First-principles data

With N12, we obtain for AgBiTe₂ (silver bismuth telluride) (No. 166) a density of states within about 0.4 eV of the Fermi level of 0.212 states/eV per atom.